[DD-PBE0 on HSE06 geometries] AlN, Zr–Hf defect pair (Zr_Al–Hf_Al), charge +1, spin 1/2, about C1 symmetry, nucleus: Al with 4 N at 1.88 to 1.90 Å, 5.43 Å from the atom with the most spin, mean of 2 alike (remark: the isotropic part lacks core polarization): a_iso(²⁷Al) = 13.1 MHz, ²⁷Al anisotropic hyperfine constant b (A∥ = a + 2b) = 0.73 MHz